First-principles data

At the optB88-vdW//rev-vdW-DF2 level, the reaction CH2CHCC* → CHCHCC* + H* on Ru(10-15) (remark: the same calculation in rev-vdW-DF2 missed its lab check) shows an activation energy from the adsorbed reactant of 0.73 eV. At the r²SCAN+rVV10//rev-vdW-DF2 level, SiClF₂* → SiClF* + F* on the Mo/Si-terminated (110) surface of tetragonal MoSi₂ (remark: the same calculation in rev-vdW-DF2 missed its lab check) shows an activation energy from the adsorbed reactant of 0.91 eV. At the r²SCAN+rVV10//rev-vdW-DF2 level, SiH₂Br* decomposition to SiHBr* + H* on the Si termination of C49-TiSi₂(021) in the a < c < b cell setting (remark: the same calculation in rev-vdW-DF2 missed its lab check; the barrier may be too low, as DFT didn't follow the whole path) shows an activation energy from the adsorbed reactant of 0.60 eV. According to rev-vdW-DF2, the loss of one H atom from adsorbed CH₃N(CH)CH₂ to the Ir(111) surface, leaving CH₃N(CH)CH* and H* (remark: this method missed its lab check) has an activation energy from the adsorbed reactant of 0.54 eV. According to rev-vdW-DF2, the reaction chd* → cyclo[CH2CHCHCHCHCH]* + H* on Si-terminated Mo3Si(110) (chd: 1,3-cyclohexadiene) (remark: this method missed its lab check) has an activation energy from the adsorbed reactant of 0.73 eV and a transition-state energy relative to the gas-phase reactant of -0.70 eV. At the RPBE//rev-vdW-DF2 level, the loss of one H atom from adsorbed CH₂CCHCH to the Rh(111) surface, leaving CHCHCCH* and H* shows an activation energy from the adsorbed reactant of 0.59 eV. According to rev-vdW-DF2, Si₂H₆* dissociation to SiH₃SiH₂* + H* on F/Mo(110) with 7.1 F atoms/nm² (1.12 nm² surface supercell) (remark: this method missed its lab check on clean surfaces' barriers; the layer rearranges into a higher form than its reference, and a lower one may exist; an adsorbate has partly split; an adsorbed state may be short-lived; it may split as it lands; the barrier may be far too high, as the path may not begin at the reactant's lowest pose) has an activation energy from the adsorbed reactant of 0.42 eV. According to rev-vdW-DF2, the reaction TiCp2* → Ti(cyclo[CCHCHCHCH])(Cp)* + H* on Al-terminated Al3Ti(110) (remark: this method missed its lab check; a bond is so stretched that an adsorbate may be little more than its pieces; the barrier may be too low, as DFT didn't follow the whole path) has an activation energy from the adsorbed reactant of 0.70 eV. According to r²SCAN+rVV10//rev-vdW-DF2, the reaction AlH3(N(CH3)3)* → AlH3* + N(CH3)3* on Al/Ni-terminated NiAl(110) precovered with 3.7 (Cp) per nm² (1.64 nm² surface supercell) (remark: the same calculation in rev-vdW-DF2 missed its lab check on clean surfaces' barriers; only an estimate, as no saddle converged) has an activation energy from the adsorbed reactant of 0.85 eV and a transition-state energy relative to the gas-phase reactant of -0.31 eV. At the rev-vdW-DF2 level, the Mo(NH₃)F₆(ad) → Mo(NH₂)(HF)F₅(ad) step on the Mo/N termination of β-Mo₂N(001) (remark: this method missed its lab check; the program warned about an electronic state; only an estimate, as no saddle converged) shows an activation energy from the adsorbed reactant of 1.69 eV. At the r²SCAN+rVV10//rev-vdW-DF2 level, the reaction Ti(N(CH3)2)(Cp)* → Ti(N(CH3)2)* + (Cp)* on Si-terminated TiSi(210) (axes b < c < a) (remark: the same calculation in rev-vdW-DF2 missed its lab check) shows an activation energy from the adsorbed reactant of 2.27 eV. At the rev-vdW-DF2 level, the reaction Cu(CF3C(O)CC(CF3)O)(hfac)* → Cu(hfac)* + CF3C(O)CC(CF3)O* on Al-terminated θ-CuAl2(001) (hfac: hexafluoroacetylacetonate) (remark: this method missed its lab check; the saddle has no imaginary mode on a rigid slab; the surface itself rearranges; further bonds break past the saddle) shows an activation energy from the adsorbed reactant of 0.74 eV. At the rev-vdW-DF2 level, the reaction Ni(tmeda)Cl2* → Ni(CH3N(CH3)CH2CHN(CH3)CH3)Cl2* + H* on Ni-terminated δ-Ni2Si(100) (axes b < a < c) (tmeda: tetramethylethylenediamine) (remark: this method missed its lab check) shows an activation energy from the adsorbed reactant of 0.75 eV and a transition-state energy relative to the gas-phase reactant of -1.85 eV. According to r²SCAN+rVV10//rev-vdW-DF2, CH₂CHCCH* → CH₂CHCC* + H* on Al/Co-terminated CoAl(110) (remark: the same calculation in rev-vdW-DF2 missed its lab check; the slab's lower magnetic state isn't used) has an activation energy from the adsorbed reactant of 1.06 eV and a transition-state energy relative to the gas-phase reactant of -2.63 eV. According to r²SCAN+rVV10//rev-vdW-DF2, the loss of one F atom from adsorbed AlHF₂ to the W(110) surface, leaving AlHF* and F* (remark: the same calculation in rev-vdW-DF2 missed its lab check) has an activation energy from the adsorbed reactant of 0.57 eV and a transition-state energy relative to the gas-phase reactant of -2.36 eV. At the r²SCAN+rVV10//rev-vdW-DF2 level, the reaction TaCp2* → Ta(Cp)* + (Cp)* on Si-terminated TaSi2(10-12) (remark: the same calculation in rev-vdW-DF2 missed its lab check; the surface itself rearranges; the barrier may be far too high, as the path may not begin at the reactant's lowest pose) shows an activation energy from the adsorbed reactant of 0.21 eV.